First-principles data

Compound & Symmetry & System & Functional & Remark & Result \\
\hline
alpha-Al2O3 & R-3c & Au on Al's site, net spin 1 μB at charge -1 and 0 μB at charge -2 & DFT (r2SCAN) & the carrier changes its orbital on the way; such barriers missed their lab check, and real ones can be far lower & electron capture barrier E$_{b}$ (classical, CCD, initial charge state q = -1) 0.74 eV; Marcus barrier height for electron trapping at the defect with charge -1 0.78 eV; Marcus barrier for hole capture in charge state -2 0.60 eV \\
wurtzite gallium mononitride & P6$_{3}$mc, no. 186 & boron–vacancy defect pair (B$_{\mathrm{Ga}}$–V$_{\mathrm{Ga}}$), spin-polarized, total moment 2 μB at charge state -1 and 1 μB at charge state -2 & DFT (r2SCAN) & the carrier moves to other atoms on the way, and a lower barrier may exist; such barriers missed their lab check, and real ones can be far lower & electron capture barrier E$_{b}$ (classical, CCD, initial charge state q = -1) 0.37 eV; Marcus barrier height for electron trapping at the defect with charge -1 0.27 eV \\
ordered Hf$_{0.5}$Zr$_{0.5}$O$_{2}$ & Pc, no. 7 & magnesium–hydrogen defect pair (Mg$_{\mathrm{Hf}}$–H$_{\mathrm{i}}$), spin-polarized, total moment 0 μB at charge state +1 and 1 μB at charge state 0 & HISS & one charge is never the lowest (negative U); one vibration describes it poorly; the host also self-traps holes; such barriers missed their lab check, and real ones can be far lower & classical thermal barrier for hole capture from the 1D configuration-coordinate model, starting charge state 0 0.55 eV \\
anatase (titanium(IV) oxide) & - & chromium replacing titanium (Cr$_{\mathrm{Ti}}$), spin-polarized, total moment 1 μB at charge state +3 and 2 μB at charge state +2 & hybrid DFT (HSE06) & the same atoms are lower as another defect; the spin is unsure; the carrier changes its orbital on the way; from an extrapolated curve; such barriers missed their lab check, and real ones can be far lower & electron capture barrier E$_{b}$ (classical, CCD, initial charge state q = +3) 1.01 eV \\
baddeleyite-type hafnium(IV) oxide & - & barium–fluorine defect pair (Ba$_{\mathrm{Hf}}$–F$_{\mathrm{O}}$), O site, CN = 3 (Hf), d$_{avg}$ = 2.08 Å, M = 1 μB (q = 0), 0 μB (q = -1) & DD-r²SCAN & one charge is never the lowest (negative U); such barriers missed their lab check, and real ones can be far lower & electron capture barrier E$_{b}$ (classical, CCD, initial charge state q = 0) 1.30 eV; Marcus barrier height for electron trapping at the defect with charge 0 1.75 eV \\
β-Ga2O3 & C2/m & Se on O's site, on the O site with 4 Ga neighbours at a mean 2.01 Å, net spin 1 μB at charge +5 and 0 μB at charge +4 & HISS & it has rearranged away from the named sites; one charge is never the lowest (negative U); an unsure charge correction; from an extrapolated curve; such barriers missed their lab check, and real ones can be far lower & electron capture barrier E$_{b}$ (classical, CCD, initial charge state q = +5) 1.14 eV \\
c-elemental silicon & - & boron–manganese defect pair (B$_{\mathrm{Si}}$–Mn$_{\mathrm{i}}$), spin-polarized, total moment 5 μB at charge state +1 and 4 μB at charge state 0 & DD-r²SCAN & from an extrapolated curve; such barriers missed their lab check, and real ones can be far lower & electron capture barrier E$_{b}$ (classical, CCD, initial charge state q = +1) 0.75 eV \\
w-aluminium nitride & - & cobalt replacing aluminum (Co$_{\mathrm{Al}}$), spin-polarized, total moment 3 μB at charge state -1 and 2 μB at charge state -2 & DD-r²SCAN & a real capture probably passes through an excited state; such barriers missed their lab check, and real ones can be far lower & electron capture barrier E$_{b}$ (classical, CCD, initial charge state q = -1) 0.02 eV; Marcus barrier height for electron trapping at the defect with charge -1 0.02 eV \\
β-trisilicon tetranitride & - & phosphorus–vacancy defect pair (P$_{\mathrm{Si}}$–V$_{\mathrm{N}}$), N site, CN = 3 (Si), d$_{avg}$ = 1.74 Å, M = 1 μB (q = +1), 0 μB (q = 0) & DD-r²SCAN & one charge is never the lowest (negative U); such barriers missed their lab check, and real ones can be far lower & classical thermal barrier for hole capture from the 1D configuration-coordinate model, starting charge state 0 0.58 eV; Marcus barrier for hole capture in charge state 0 0.32 eV \\
3C-carborundum & F-43m, no. 216 & iron replacing silicon (Fe$_{\mathrm{Si}}$), spin-polarized, total moment 3 μB at charge state +1 and 4 μB at charge state 0 & DFT (r2SCAN) & a lower electronic state was found; from an extrapolated curve; such barriers missed their lab check, and real ones can be far lower & electron capture barrier E$_{b}$ (classical, CCD, initial charge state q = +1) 0.62 eV; classical thermal barrier for hole capture from the 1D configuration-coordinate model, starting charge state 0 0.08 eV \\
InGaZnO$_{4}$ (indium gallium zinc oxide) & P2/m, no. 10 & hafnium–vacancy defect pair (Hf$_{\mathrm{In}}$–V$_{\mathrm{Ga}}$), ordered-cation cell, In site, coordination number 6 (O), d$_{avg}$ = 2.19 Å, M = 2 μB (q = 0), M = 1 μB (q = -1) & DFT (r2SCAN) & one charge is never the lowest (negative U); from an extrapolated curve; such barriers missed their lab check, and real ones can be far lower & electron capture barrier E$_{b}$ (classical, CCD, initial charge state q = 0) 0.60 eV \\
cubic diindium trioxide & - & tin–vacancy defect pair (Sn$_{\mathrm{In}}$–V$_{\mathrm{In}}$), on In bonded to 6 O at 2.18 Å on average and In bonded to 6 O at 2.19 Å on average, magnetization 1 μB per cell at charge +1 and 0 μB per cell at charge 0 & HISS & one charge is never the lowest (negative U); the host also self-traps holes; such barriers missed their lab check, and real ones can be far lower & classical thermal barrier for hole capture from the 1D configuration-coordinate model, starting charge state 0 0.12 eV; Marcus barrier for hole capture in charge state 0 0.09 eV \\
zincite (zinc monoxide) & - & nitrogen–hydrogen defect pair (N$_{\mathrm{O}}$–H$_{\mathrm{i}}$), spin-polarized, total moment 1 μB at charge state +3 and 0 μB at charge state +2 & HISS & one charge is never the lowest (negative U); the pair isn't bound at some charges; from an extrapolated curve; such barriers missed their lab check, and real ones can be far lower & electron capture barrier E$_{b}$ (classical, CCD, initial charge state q = +3) 0.27 eV \\
antiferrodistortive strontium titanium trioxide & - & palladium replacing titanium (Pd$_{\mathrm{Ti}}$), spin-polarized, total moment 0 μB at charge state 0 and 1 μB at charge state -1 & DD-r²SCAN & depends on the cell's size; may include a distortion of the host itself; from an extrapolated curve; such barriers missed their lab check, and real ones can be far lower & electron capture barrier E$_{b}$ (classical, CCD, initial charge state q = 0) 0.00 eV \\
alpha-quartz SiO2 & P3221 & Mg on Si's site next to a vacancy of O, net spin 0 μB at charge 0 and 1 μB at charge -1, in a metastable form at charge -1 & HISS & one vibration describes it poorly; from an extrapolated curve; such barriers missed their lab check, and real ones can be far lower & electron capture barrier E$_{b}$ (classical, CCD, initial charge state q = 0) 0.25 eV; Marcus barrier height for electron trapping at the defect with charge 0 0.06 eV \\
zinc blende gallium monoarsenide & - & zinc–vacancy defect pair (Zn$_{\mathrm{Ga}}$–V$_{\mathrm{As}}$), net magnetization 1 μB (q = +1), 0 μB (q = 0), metastable geometry for q = 0 & DFT (r2SCAN) & one charge is never the lowest (negative U); one vibration describes it poorly; one charge would lose its carrier to a band; such barriers missed their lab check, and real ones can be far lower & electron capture barrier E$_{b}$ (classical, CCD, initial charge state q = +1) 0.19 eV \\
zinc blende ZnS & - & nitrogen replacing sulfur (N$_{\mathrm{S}}$), spin-polarized, total moment 1 μB at charge state 0 and 0 μB at charge state -1 & hybrid DFT (HSE06) & one vibration describes it poorly; from an extrapolated curve; such barriers missed their lab check, and real ones can be far lower & classical thermal barrier for hole capture from the 1D configuration-coordinate model, starting charge state -1 0.04 eV \\
hexagonal lanthanum sesquioxide & P-3m1, no. 164 & titanium replacing lanthanum (Ti$_{\mathrm{La}}$), spin-polarized, total moment 0 μB at charge state +1 and 1 μB at charge state 0 & hybrid DFT (HSE06) & from an extrapolated curve; such barriers missed their lab check, and real ones can be far lower & electron capture barrier E$_{b}$ (classical, CCD, initial charge state q = +1) 0.01 eV; Marcus barrier height for electron trapping at the defect with charge +1 0.02 eV \\
monoclinic ZrO2 & P21/c & Ba on Zr's site, net spin 1 μB at charge -1 and 0 μB at charge -2 & DFT (r2SCAN) & one charge is never the lowest (negative U); such barriers missed their lab check, and real ones can be far lower & electron capture barrier E$_{b}$ (classical, CCD, initial charge state q = -1) 0.55 eV; Marcus barrier height for electron trapping at the defect with charge -1 1.14 eV \\